Computed values

- trigonal HgBe<sub>4</sub>TeSe<sub>3</sub> [P3m1, no. 156], temperature: 300: Boltzmann equation in PET-MAD, on a structure that the potential relaxed and DFT didn't relative contribution of four-phonon processes to the scattering of heat-carrying modes at 300 K, from the Boltzmann transport equation with a machine-learned potential 8.8 %, MLIP-BTE mean free path Λ<sub>50</sub> at 50% thermal conductivity accumulation at 300 K 42.5 nm, lattice thermal conductivity κ<sub>a</sub> at 300 K (Boltzmann transport, ML potential) 18.96 W m⁻¹ K⁻¹, b-axis lattice thermal conductivity at 300 K (machine-learned interatomic potential, phonon BTE) 18.96 W m⁻¹ K⁻¹, c-axis lattice thermal conductivity at 300 K from the Boltzmann transport equation with a machine-learned potential 3.24 W m⁻¹ K⁻¹